formula  symmetry  theory  calculated SOC-corrected minimum direct gap [eV]
rhombohedral NaLi2SbBr6  No. 146  r²SCAN+rVV10  3.05
alamosite (PbSiO3)  -  r2SCAN  3.35
AgBiZnF6  P-31c  r2SCAN  2.73
ReSbOF10  Cmmm  r²SCAN+rVV10  2.90